F on Se's site in 2H-WSe2 (space group P63/mmc) was studied in DD-RSH-CAM (remark: unreliable, as a larger cell changes the relaxation energy greatly; this method missed its lab check on levels), where its dFC (electron capture, initial charge state +1) equals 0.52 eV. A N(Si)-S(Si) pair in diamond cubic Si (space group No. 227) (net spin 0 μB at charge +1 and 1 μB at charge 0) was studied in r2SCAN meta-GGA (remark: depends on the cell's size; such values missed their lab check), where its Franck–Condon relaxation energy in charge state +1 after a vertical transition from charge state 0 equals 0.02 eV, its electron–phonon coupling strength (Huang–Rhys factor) in charge state +1, from the geometry of charge state 0 equals 0.61, its energy of the effective phonon mode at charge +1, 1D configuration coordinate for the +1/0 transition equals 27 meV, its Franck–Condon relaxation energy in charge state 0 after a vertical transition from charge state +1 equals 0.02 eV, its electron–phonon coupling strength (Huang–Rhys factor) in charge state 0, from the geometry of charge state +1 equals 0.58 and its energy of the effective phonon mode at charge 0, 1D configuration coordinate for the +1/0 transition equals 26 meV.